Simulation summary

calcium bromide iodide (CaIBr) [I4/m] | PBE | calculated band gap: 4.13 eV